Simulation summary

According to DFT-r2SCAN, Zr30BeIn4CBi18 (space group P-31m, no. 162) has an atomic volume of 22.6 Å³/atom.